Calculated properties

formula, symmetry, case, functional, remark, result
ordered Cd₀.₂₅Hg₀.₇₅Te, "R3m, #160", "neutral vacant tellurium site (site 3 of 4), 32-atom host supercell", PBEsol+D3, -, theoretical largest gap near E_F 0.475 eV; theoretical HOMO-LUMO energy gap ΔE_HL 0.475 eV
Co6NiGe4, P3m1, "neutral Co vacancy (site 1 of 6), 33-atom cell, from the pure elements", r2SCAN, doubtful, energy of formation 0.6 eV
wolframite-type WMgO₄, "P2/c, #13", "arsenic at the oxygen position (next to 1 W), 1 out of 16", HSE06, -, substitution energy 7.2 eV
Ga₅Ba(101̄0) slab, "P6/mmm, #191", 7.9 Å thick film, rev-vdW-DF2, doubtful, density of states within about 0.2 eV of the Fermi energy 0.298 states/eV per atom
ordered Sn₀.₂₅Ge₀.₃₇₅Si₀.₃₇₅, "Amm2, #38", "neutral vacant tin site, 32-atom supercell, referenced to the pure elements", LDA, doubtful: it includes the strain energy of another functional's geometry, energy of formation 2.1 eV
Co₃WTi₂Ge₃(0 1 0) slab, "Amm2, #38", 15.7 Å thick film, r2SCAN, doubtful, γ_surf 2.2 J/m2
Li₂MgSiSe₂S₂, "C2, #5", -, optB88-vdW, -, electron effective mass 0.27 m_e
Sn₃ZnPd₄La₄, "Pm, #6", -, PET-MAD-S 1.6 (machine-learned potential), -, compression modulus 63 GPa
In7GaAl2P8Sb2, Pm, -, MS0, doubtful: it includes the strain energy of another functional's geometry, excess enthalpy over a mechanical mixture of R3m In₄AlP₄Sb and R3m Ga₄AlP₄Sb 9.176 meV/atom
SnHf₂Se₆, -, "neutral antisite selenium on the tin sublattice in a sheet, 36-atom supercell, referenced to the pure elements", PET-OMAD-S+D3(BJ) (machine-learned potential), -, energy of formation 1.4 eV
KZnP, -, "(11-20) film, about 10 Å thick (on the ordered crystal's own axes), with Rb for the outermost K", r2SCAN, -, ionization energy 3.4 eV
TiNb₂Hf₄C₇, "Imm2, #44", "neutral vacant hafnium site (site 1 of 4), 28-atom host supercell", r2SCAN, -, mean radial displacement of the defect's first coordination shell (positive outward) 0.081 Å; maximum change in position of a host atom 0.111 Å